Simulation summary

We ran r²SCAN+rVV10 on the etch step (*Ge)3GeH + MeOH(g) → (*Ge)3Ge(OCH3) + H2(g) (MeOH replacing H) on Ge(111), with one H on each top Ge atom (1.25 nm² cell) and found that its Ge-O distance at the transition state (a bond that the reaction forms) is 2.07 Å, its H-H distance at the transition state (a bond that the reaction forms) is 1.06 Å, its oxygen–hydrogen separation in the transition state for the bond that breaks is 1.18 angstrom, its germanium–hydrogen separation in the transition state for the bond that breaks is 1.99 angstrom and its lower bound on the imaginary frequency of the transition state is 1190 1/cm.